Computed values

hydrogen interstitial near the heterointerface of an amorphous ZrO<sub>2</sub> film on amorphous Al<sub>2</sub>O<sub>3</sub>, depth of 4.2 Å in amorphous ZrO<sub>2</sub> from interface 2, 1 O neighbor(s) in charge state +1, 2 Zr neighbor(s) in charge state -2
functional: TASK
remark: one site in one model; a metastable level in HSE06; the glass itself may hold the carrier; the H stays a proton, with its electrons on the stack's own atoms; the same calculation in HSE06 missed its lab check
+1/0 CTL referenced to the VBM of amorphous ZrO<sub>2</sub>: 4.12 eV